First-principles data

NbMoO4 in I-4m2, neutral O vacancy (next to 1 Mo and 2 Nb), 30-atom cell by GGA-PBEsol → density of states within about 0.4 eV of the Fermi level 0.284 states/eV per atom
L12 VCo3, As_Co center, 1 in 24 by GGA-PBEsol → density of states within about 0.4 eV of the Fermi level 0.906 states/eV per atom
RuIr3 in #123, V_Ru× center, 32-atom cell by HSE06 hybrid DFT → density of states within about 0.4 eV of the Fermi level 0.741 states/eV per atom
Ag3Cu2 in #166, Fe_Cu center (next to 3 Ag and 9 Cu), 1 in 16 by BEEF-vdW → density of states within about 0.4 eV of the Fermi level 0.335 states/eV per atom, spin polarisation near the Fermi level -16.26 %, net spin moment of the cell 2.626 μB, largest spin moment on one atom 2.816 μB